Within hybrid DFT (HSE06), CsK₂Ag₃C₆ in C2/m is found to have an average distance from the Cs site to its 8 nearest neighbors of 3.337 Å.